DFT results

crystal  space group  system  theory  P-wave modulus M as provided to AMSET [GPa]
layered perovskite Ca3Ti2O7  -  -  strained cells' stresses (r2SCAN)  261
Ag2GaBS4  I-4  temperature: 600, bands: hse06, carriers: electrons, doping: 19  strained cells' stresses (r2SCAN)  109